TaMo6 (R-3m); HISS; volume: 16 Å³ per atom
C1 Co2 Sc1 (P6222, #180), at 7.5 gigapascals; PET-MAD-S 1.6 (machine-learned potential); volume: 11 Å³ per atom